Computed values

DD-PBE0 on HSE06 geometries predicts that a Be-for-Si substitution in 4H-silicon carbide (4H polytype, charge 0, spin 1, on the hexagonal site of Si, about Cs symmetry, nucleus: C with 4 Si at 1.88 to 1.90 Å, 3.01 Å from the atom with the most spin, mean of 2 alike) has an isotropic ¹³C hyperfine coupling constant of 4.12 MHz, an axial component b of the carbon-13 hyperfine tensor (A∥ = a + 2b) of 2.58 MHz and a Voronoi atomic spin population ρ of 0.049 electrons. DD-PBE0 on HSE06 geometries predicts that the complex formed by an O substitutional and a Be substitutional in carbon (C) in Fd-3m (charge +1, spin 1/2, about Cs symmetry, nucleus: C with 3 C at 1.50 to 1.53 Å and 1 Be at 1.63 Å, 2.71 Å from the atom with the most spin, mean of 2 alike) has an isotropic ¹³C hyperfine coupling constant of 14.9 MHz, an axial component b of the carbon-13 hyperfine tensor (A∥ = a + 2b) of 8.26 MHz and a Voronoi atomic spin population ρ of 0.061 electrons.